Crystal & System & Method & Remark & Result \\
\hline
a-Si$_3$N$_4$ with 4.3 NH$_2$/nm² and 4.3 NH/nm² & reaction N-H* + HfCl4 → N-HfCl3* + HCl at a full inhibitor layer of methanesulfonic acid (bound by MeSO3H + NH2* → CH3SO3* + NH3; 3.4 per nm²), 1.16 nm² supercell & HSE06-D3(BJ)//r2SCAN+rVV10 & not checked against measurements; its edge-sharing tetrahedra may be unusually reactive; one patch of a glass that a learned potential made; the slab has a lower form & ΔE$_{TS}$ (vs. separated reactants) 0.73 eV; energy barrier with respect to the adsorbed state 2.24 eV; ΔE$_{TS}$ = E$_{TS}$(with inhibitor) − E$_{TS}$(without inhibitor), best site on each surface 2.23 eV; final-state energy with products adsorbed, relative to reactants at infinite separation -0.49 eV; energy of the separated products relative to the separated reactants -0.19 eV \\
bare Ru(0001) surface & reaction Hf(NEtMe)4 → Hf(NEtMe)3* + NEtMe* (Hf(NEtMe)4 = tetrakis(ethylmethylamido)hafnium) at a full inhibitor layer of ethanol (bound by EtOH → C2H5O* + ½ H2; 5.7 per nm²), less one molecule per cell,, 1.57 nm² supercell & optB88-vdW//r2SCAN+rVV10 & not checked against measurements; from a constrained structure, not a true saddle; the inhibitors move aside, over an unknown barrier & ΔE$_{TS}$ (vs. separated reactants) 0.15 eV; energy barrier with respect to the adsorbed state 1.12 eV; ΔE$_{TS}$ = E$_{TS}$(with inhibitor) − E$_{TS}$(without inhibitor), best site on each surface 2.46 eV \\
amorphous SiO2 with 4.1 OH per nm² & reaction O-H* + AlMe3 → O-AlMe2* + CH4 (AlMe3 = trimethylaluminium) at a full inhibitor layer of (dimethylamino)trimethylsilane (bound by SiMe3(NMe2) + H* → SiC3H9* + C2H7N; 2.8 per nm²), 1.45 nm² cell & optB88-vdW//r2SCAN+rVV10 & not checked against measurements; one patch of a glass that a learned potential made; the slab has a lower form & ΔE$_{TS}$ (vs. separated reactants) 0.49 eV; energy barrier with respect to the adsorbed state 1.17 eV; ΔE$_{TS}$ = E$_{TS}$(with inhibitor) − E$_{TS}$(without inhibitor), best site on each surface 1.43 eV; final-state energy with products adsorbed, relative to reactants at infinite separation -1.67 eV; energy of the separated products relative to the separated reactants -1.72 eV \\
bare W(110) surface & reaction C4H9* + NH3 → C4H10 + NH2* at a full inhibitor layer of butanethiol (bound by BuSH → C4H9* + S* + ½ H2; 2.7 per nm²), 1.48 nm² supercell & optB88-vdW//r2SCAN+rVV10 & r2SCAN+rVV10 missed its lab check on layers' densities and losses & ΔE$_{TS}$ (vs. separated reactants) 0.53 eV; final-state energy with products adsorbed, relative to reactants at infinite separation -1.38 eV; energy of the separated products relative to the separated reactants -0.78 eV; energy required to desorb the gaseous product 0.60 eV \\
a-HfO$_2$ slab with 6.7 surface OH per nm² & reaction O-H* + HfCp(NMe2)3 → O-Hf(C5H5)(NMe2)2* + HNMe2 (HfCp(NMe2)3 = (cyclopentadienyl)tris(dimethylamido)hafnium) at a full inhibitor layer of ethanol (bound by EtOH + OH* → C2H5O* + H2O; 5.9 per nm²), 1.19 nm² supercell & r2SCAN+rVV10 & not checked against measurements; a surface atom is drawn up, over an unknown barrier; an unconfirmed saddle; one patch of a glass that a learned potential made & ΔE$_{TS}$ (vs. separated reactants) 1.66 eV; energy barrier with respect to the adsorbed state 2.44 eV; ΔE$_{TS}$ = E$_{TS}$(with inhibitor) − E$_{TS}$(without inhibitor), best site on each surface 3.39 eV \\